Simulation summary

C4H7N3S2 (P21/c); rMS-RPBEl (remark: doubtful: the cells may differ in a second way, such as a distortion that only some of them made, so their differences needn't come from the stated change); m$_{h}$* (harmonic average over directions): 1.567 mₑ